Simulation summary

| compound | symmetry | system | functional | remark | result |
|---|---|---|---|---|---|
| LiScC₂O₆ | R3̄ | neutral C vacancy, 30-atom host supercell | PBEsol | - | total spin magnetic moment of the cell 2 μB; largest local spin magnetic moment μ_spin 0.627 μB |
| davemaoite (CaSiO₃) | Pm3̄m | Nb dopant on a Ca site, substitution level 1/8 | mBEEF | - | total spin magnetic moment of the cell 2.926 μB; largest local spin magnetic moment μ_spin 2.252 μB |
| wolframite-type MgMoO₄ | - | Fe dopant on a Mo site, substitution level 1/4 | MS0 | - | total spin magnetic moment of the cell 2 μB; largest local spin magnetic moment μ_spin 1.803 μB |
| beta-ZnMoO₄ | - | Fe dopant on a Zn site, substitution level 1/4 | mBEEF | - | total spin magnetic moment of the cell 4 μB; largest local spin magnetic moment μ_spin 3.645 μB |
| Gd₃InO₆ | R3̄ | Pb dopant on an In site (site 2 of 2), substitution level 1/4 | PBEsol | - | total spin magnetic moment of the cell 83 μB; largest local spin magnetic moment μ_spin 6.843 μB |
| Sn2GeSi3N8 | R3m | neutral Sn vacancy (4-fold site), 28-atom cell | LDA | - | total spin magnetic moment of the cell 2.005 μB; largest local spin magnetic moment μ_spin 0.738 μB |
| Ir₇Co | Fm3̄m | Mn dopant on a Co site, substitution level 1/4 | HSE06 | doubtful | total spin magnetic moment of the cell 14.02 μB |
| RbK₂Bi | Fm3̄m | neutral Rb vacancy, 32-atom host supercell | r²SCAN | - | total spin magnetic moment of the cell 0.996 μB; largest local spin magnetic moment μ_spin 0.128 μB |
| Sr2Ni4Ga3Sn | C222 | Fe substituting for Ni (site 2 of 3), 1 in 12 | r²SCAN | doubtful | total spin magnetic moment of the cell 2.275 μB |
| Y₆MoO₁₂ | R3̄ | P dopant on an O site (next to 4 Y), substitution level 1/36 | r²SCAN | - | total spin magnetic moment of the cell 1 μB |
| BaThP₂O₈ | C2/c | neutral Th vacancy, 48-atom host supercell | PBEsol+SOC | - | total spin magnetic moment of the cell 3.94 μB; largest local spin magnetic moment μ_spin 0.424 μB; largest absolute orbital contribution to an atom's magnetic moment 0.008 μB |
| MgCd2ZnO4 | P1 | neutral Zn vacancy, 32-atom cell | r²SCAN | - | total spin magnetic moment of the cell 1.999 μB; largest local spin magnetic moment μ_spin 0.316 μB |
| MnGa₂S₂Se₂ | P1 | neutral Se-on-S antisite (site 1 of 2), 35-atom host supercell | r2SCAN+rVV10 | - | total spin magnetic moment of the cell 25 μB; largest local spin magnetic moment μ_spin 4.399 μB |
| CuTa2O6 | Imm2 | Ag substituting for Cu, 1 in 4 | r2SCAN+rVV10 | - | total spin magnetic moment of the cell 2 μB; largest local spin magnetic moment μ_spin 0.642 μB |
| Pb₂SnSeTe₂ | P3m1 | neutral Se-on-Sn antisite, 24-atom host supercell | B3LYP | - | total spin magnetic moment of the cell 2 μB; largest local spin magnetic moment μ_spin 0.579 μB |
| tetragonal KNbO₃ | - | Ni dopant on a Nb site, 25% Ni substitution | BEEF-vdW | - | total spin magnetic moment of the cell 0.907 μB; largest local spin magnetic moment μ_spin 0.089 μB |
| PdIn | Pm3̄m | Cr dopant on a Pd site, substitution level 1/16 | r²SCAN | doubtful | total spin magnetic moment of the cell 3.615 μB |
| Zn₅SSe₃Te | R3m | As dopant on a S site, substitution level 1/4 | r²SCAN | doubtful: the moment doesn't fit the electron count, so bands are partly filled on this k-mesh | total spin magnetic moment of the cell 0.556 μB; largest local spin magnetic moment μ_spin 0.066 μB |
| BaTa₂As₂O₁₁ | R3̄m | Ge dopant on an As site, 12.5% Ge substitution | SCAN+rVV10 | - | total spin magnetic moment of the cell 1 μB |
| Hf₂Pt₂S₃Se₅ | - | As dopant on a S site (site 1 of 3) in a sheet, substitution level 1/9 | r²SCAN | - | total spin magnetic moment of the cell 1 μB; largest local spin magnetic moment μ_spin 0.380 μB |
| ZnTe | - | Hf dopant on a Zn site, 6.25% Hf substitution | r²SCAN | - | total spin magnetic moment of the cell 2 μB; largest local spin magnetic moment μ_spin 1.013 μB |
| Y₂Se₃ | C2/m | neutral Y vacancy (site 3 of 3), 30-atom host supercell | PBEsol | - | total spin magnetic moment of the cell 1 μB; largest local spin magnetic moment μ_spin 0.388 μB |
| BaB₂GeO₆ | R3̄ | Al dopant on a Ge site, substitution level 1/7 | PBEsol | - | total spin magnetic moment of the cell 1 μB; largest local spin magnetic moment μ_spin 0.070 μB |
| M-YTaO₄ | C2/c | C dopant on an O site (3-fold site), 3.12% C substitution | r²SCAN | - | total spin magnetic moment of the cell 2 μB; largest local spin magnetic moment μ_spin 1.033 μB |
| SnTeS₄ | - | Bi dopant on a Sn site in a sheet, substitution level 1/12 | PBEsol | doubtful | total spin magnetic moment of the cell 0.957 μB |
| SiO₂ | C2/m | Br dopant on an O site (site 4 of 8), substitution level 1/24 | optB88-vdW | - | total spin magnetic moment of the cell 1 μB; largest local spin magnetic moment μ_spin 0.351 μB |
| MnPd₁₄Ga | P4/mmm | Zn dopant on a Pd site (site 2 of 5), substitution level 1/28 | HSE06 | doubtful | total spin magnetic moment of the cell 15.21 μB |
| VTaO₄ | C2/m | neutral F interstitial, 36-atom host supercell | r2SCAN+D3(BJ)-ATM | - | total spin magnetic moment of the cell 11 μB; largest local spin magnetic moment μ_spin 1.589 μB |
| Cd₂ZnS₂Te | P3m1 | neutral Cd vacancy (site 1 of 4), 36-atom host supercell | DSH | doubtful: a missing or small moment may come from starting with too little spin, or none | total spin magnetic moment of the cell 0.000 μB; largest local spin magnetic moment μ_spin 0.002 μB |
| Mg3NbCo8 | P3m1 | neutral Mg vacancy (next to 12 Co and 4 Mg), 36-atom cell | PBEsol | doubtful | total spin magnetic moment of the cell 25.41 μB |
| Ba2CN2Br2 | C2/m | Te substituting for Br, 1 in 8 | PBEsol | - | total spin magnetic moment of the cell 1 μB; largest local spin magnetic moment μ_spin 0.572 μB |
| SrV₂O₅ | P2₁/m | Rb dopant on a Sr site, substitution level 1/4 | r²SCAN | doubtful | total spin magnetic moment of the cell 0.007 μB; largest local spin magnetic moment μ_spin 0.765 μB |